First-principles data

BaSnSb$_2$S$_6$ in C2/c | r2SCAN | density: 3.62 g/cm³ | energy above competing phases: 79 meV/atom | cohesive energy: 3.58 eV/atom
Y2Zn2TaN5 in Pm | r2SCAN | formation energy: -1.15 eV per atom